* B2 TiRu, -2.4% biaxial strain in the (001) plane: DFT-PBE lowest zone-centre optic mode frequency (negative when imaginary) 233.4 cm-1